First-principles data

We ran HSE06 on Cs2KZrOCl5 in I4mm and found that its mass density is 3.090 g/cm³, its average nearest-neighbor distance is 2.665 Å, its unit cell dimension a is 7.870 Å, its c is 10.23 Å and its average Cl-site bond length (first coordination sphere) is 2.591 Å.
We ran PBEsol on CrFe4 in #139 and found that its K0 is 223 GPa.
When Au2ZnSnSe3S in Cm is calculated with r²SCAN, the computed energy band gap is 0.17 eV.
When BaLi2AlS4 in #23 (in the unit cell of BaAg2AlS4) is calculated with PBEsol (remark: doubtful), the electron-phonon resistivity at 300 K is 322.2 μΩ·cm.
We ran HSE06 on zinc-blende CdTe in F-43m and found that its computed lowest direct band-gap energy E_dir is 1.517 eV. When it is measured, the band gap is 1.44 eV (β, 300 K).
When CsInW2O8 in #164 is calculated with G0W0+BSE, the binding energy of the lowest zero-momentum exciton is 2.427 eV, the lowest dipole-allowed exciton energy is 5.132 eV and the RI at 589 nm (incl. excitons) is 1.728.
We ran PBEsol on WC-type ZrTe (remark: without LO-TO splitting) and found that its ω_max(Γ) is 211 1/cm.
We ran PBEsol+D3(BJ) on Sr2AuO4 in I4/mmm and found that its formation energy per atom is -1.83 eV per atom.